First-principles data

rev-vdW-DF2 predicts that Ti(CH2) on Si-terminated C54-TiSi2(111) has a shortest bond from adsorbate Ti to surface Ti of 2.52 Å, a minimum bond length from adsorbed-species titanium to surface silicon of 2.54 Å, a minimum bond length from adsorbed-species carbon to surface silicon of 1.84 Å, a minimum bond length from adsorbed-species carbon to surface titanium of 2.41 Å, a titanium–carbon bond length in the adsorbate of 2.21 Å and a longest carbon-hydrogen bond length in the adsorbate of 1.12 Å. rev-vdW-DF2 predicts that Ti(N(CH3)2)2Cl2 adsorbed on Al-terminated Al3Ti(110) has a shortest bond from adsorbate Ti to surface Ti of 2.82 Å, a minimum bond length from adsorbed-species titanium to surface aluminum of 2.92 Å, a minimum bond length from adsorbed-species nitrogen to surface aluminum of 1.97 Å, a minimum bond length from adsorbed-species chlorine to surface aluminum of 2.46 Å, a titanium–nitrogen bond length in the adsorbate of 2.27 Å and a longest carbon-nitrogen bond length in the adsorbate of 1.49 Å. rev-vdW-DF2 predicts that Ti(CH3CH(CH3)O)4 adsorbed on Al-terminated γ-TiAl(110) has a shortest bond from adsorbate Ti to surface Ti of 2.77 Å, a minimum bond length from adsorbed-species titanium to surface aluminum of 2.86 Å, a minimum bond length from adsorbed-species oxygen to surface aluminum of 1.88 Å, a d_C–C of the adsorbed species of 1.52 Å, a longest titanium-oxygen bond length in the adsorbate of 2.06 Å and a carbon–oxygen bond length in the adsorbate of 1.45 Å.